DFT-r2SCAN run on a-InGaZnO4 cooled at a rate of 3 × 10¹² K/s, Ga atom (bonded to 4 O; to 5 O without the defect; 2.14 Å from the defect) at an O vacancy (charge +2; the missing O was bonded to 2 Ga and 2 Zn; nearest metals Ga at 2.1 Å, Zn at 2.2 Å, Zn at 2.3 Å, Ga at 2.3 Å and In at 3.4 Å) (remark: not checked against measurements; a learned potential made the glass; without the cell's charged background, about 0.2 eV higher per unit of positive charge; with the core hole its sign may differ) finished: initial-state Ga 1s core-level binding energy shift relative to the Ga average in the defect-free film = -0.09 eV, ΔEB(Ga 1s, initial state) with respect to the same site in the defect-free cell = 0.52 eV